First-principles data

the reaction Ru(CH3)Cp(CO)2* → RuCp(CO)2* + CH3* on Ru(0001) precovered with 10.1 O per nm² (lateral cell area: 1.59 nm²) was studied in harmonic transition-state theory on rev-vdW-DF2 (remark: this method missed its lab check on clean surfaces' barriers; may be too fast, as any rise to the separated fragments isn't counted), where its log10(kf/s⁻¹) at 200 °C equals 1.9, its log10(kf/s⁻¹) at 300 °C equals 4.1 and its log10(kf/s⁻¹) at 400 °C equals 5.7.